Computed values

At the DFT-r2SCAN level, CaGa10O16 [No. 160] shows a calculated energy band gap of 2.57 eV.